Computed values

According to GGA-PBEsol, a Co_{Pt} center (site 3 of 4) in NbMoPt4Si6 (space group Pm, No. 6) (sublattice concentration 1/8) has a density of states within about 0.4 eV of the Fermi level of 0.288 states/eV per atom.